First-principles data

1. CuZnAsBr [#160], atomically thin sheet, layer number N = 1: GGA-PBEsol computed band gap 0.00 eV